| Compound | Symmetry | System | Functional | VBM depth below vacuum [eV] |
|---|---|---|---|---|
| Ag2SnSeS2 | Cmc21 | (100) surface | r2SCAN+rVV10 | 5.63 |
| (001)-oriented cesium calcium phosphate surface | P21/m, no. 11 | - | r2SCAN meta-GGA | 4.23 |